With rev-vdW-DF2, we obtain for the band of the rock of CH3 bonded to Al (the lower in wavenumber of 2 such; 2 modes per cell) at the reacting site after the step Hf-O-H* + AlMe3 → Hf-O-AlMe2* + CH4 (earlier: HfCl4 binds at O-H and loses Cl as HCl, then H2O replaces the grafted group's Cl with OH, releasing HCl (three times)) on OH-terminated α-cristobalite SiO₂(101) with 4.9 single Si-OH groups per nm² (1.6 nm² cell) (remark: such values missed their lab check in r2SCAN+rVV10; the product may have lower forms) a harmonic wavenumber (intensity-weighted mean) of 594 cm-1. Calculations on an O atom (bonded to 1 In and 2 Ga; 3.05 Å from the defect) at an O vacancy (charge +2; the missing O was bonded to 2 In and 1 Ga; nearest metals Ga at 2.4 Å, In at 2.4 Å, In at 2.4 Å, Zn at 3.0 Å and In at 3.6 Å) in amorphous InGaZnO_x (In/Ga/Zn molar ratio 1/2/1) with DFT (r2SCAN) (remark: such values missed their lab check; a learned potential made the glass) yield a quadrupole coupling C_Q of ¹⁷O of 5.95 MHz and a field-gradient asymmetry η of 0.64.